Calculated properties

Crystal  Case  Theory  Remark  Shortest interfacial N-Ru bond, adsorbate N to substrate Ru [angstrom]  Largest change in silicon-nitrogen bond length on adsorption [angstrom]  Largest change in carbon-nitrogen bond length on adsorption [angstrom]
SiH3(NMe2) adsorbed on Ru(0001), with a quarter layer of O in hcp hollows (2×2)  associative (non-dissociative) adsorption at 0.99 nm⁻²  r2SCAN+rVV10  at best metastable, as a reacted form is lower in r2SCAN+rVV10  2.40  0.086  0.039